DFT results

We ran HSE06 on Sr2GeO4 (space group I4/mmm) and found that its calculated energy gap is 4.6 eV. When MgMn$_2$Au$_2$Sn (space group Imm2) is calculated with SevenNet-0 (machine-learned potential) (remark: not the ground state; doubtful: the cell and its end members may not have kept one structure), the ΔH$_{mix}$ relative to MgMn$_4$Sn (F$\bar{4}$3m) and MgAu$_4$Sn (F$\bar{4}$3m) is -14.60 meV/atom. When In$_6$AlAs$_6$Bi (space group R3m) is calculated with PBEsol, the VRH shear modulus G is 25.05 GPa, the polycrystalline Young's modulus (Hill) is 64.96 GPa, the c$_{11}$ is 92.07 GPa, the c$_{12}$ is 35.74 GPa, the c$_{13}$ is 30.90 GPa and the c$_{33}$ is 100.2 GPa. When NbPt$_2$S$_3$Se$_3$ (space group P3m1) is calculated with r2SCAN+D3(BJ), the atomic volume is 20 A^3/atom. When CsCl-type NiAl (+2% [110] uniaxial strain, lateral dimensions fixed) is calculated with r2SCAN (remark: without LO-TO splitting), the top zone-centre optical mode is 311 cm^-1. When CaNiAsN (space group P4/nmm) is calculated with PBEsol, the room-temperature resistivity is 39 micro-ohm cm. When LaAlGa$_2$O$_6$ (space group R$\bar{3}$) is calculated with AM05, the calculated energy gap is 3.8 eV. When Ti2ZnN (space group P63/mmc) (-1% biaxial strain in the (0001) plane) is calculated with r2SCAN+rVV10, the DOS near E$_F$ (about ±0.2 eV) is 0.533 states/eV per atom, the elastic strain energy is 2.877 meV/atom and the mean in-plane stress σ$_∥$ (positive = tensile) is -3.236 GPa. When PrAgO (space group P4/nmm) is calculated with PBEsol+SOC, the DOS near E$_F$ (about ±0.2 eV) is 2.172 states/eV per atom, the maximum site-projected spin moment is 1.814 μB and the magnitude of the largest atomic orbital magnetic moment is 1.835 μB. When MgPdTe (space group F-43m) is calculated with PET-MAD-S 1.6 (machine-learned potential), the VRH shear modulus G is 28.36 GPa, the polycrystalline Young's modulus (Hill) is 75.65 GPa, the c$_{11}$ is 101.6 GPa, the c$_{12}$ is 62.88 GPa, the c$_{44}$ is 36.64 GPa and the ν$_H$ is 0.334. We ran MACE-MPA-0 (machine-learned potential) on Si$_6$Sn$_2$CGe$_3$ (space group Fmm2) and found that its atomic volume is 22 A^3/atom. When V5Ru (space group Cmmm) (-1.5% biaxial strain in the (100) plane) is calculated with PBEsol, the lowest optical-branch frequency at the BZ center (negative for an imaginary mode) is 217.1 cm^-1. We ran optB88-vdW on GeSi$_2$ (space group P$\bar{3}$m1) (under an applied pressure of 1.5 GPa) and found that its atomic volume is 21 A^3/atom. When TaGaP (space group P4/nmm) is calculated with PBEsol, the calculated energy gap is 0.0 eV. We ran r2SCAN+rVV10 on Zr$_2$TiS$_2$Se$_4$ (space group P3m1) (remark: doubtful: the gap is so narrow that the bands may be inverted) and found that its m$_e$* is 0.87 m0. We ran r2SCAN on Sr$_5$CaAg$_4$Zn$_2$ (space group C2/m) and found that its mean nearest-neighbour (NN) distance of calcium for a coordination number of 8 is 3.279 angstrom and its mean nearest-neighbour (NN) distance of strontium for a coordination number of 8 is 3.356 angstrom.